DFT results

Compound  Functional  Remark  Reaction energy for separately adsorbed reactants and products [eV]
dissociation step *OCCHCO → *CHCO + *CO on the (100) facet of Rh  optB88-vdW//rev-vdW-DF2  not checked against measurements  -0.96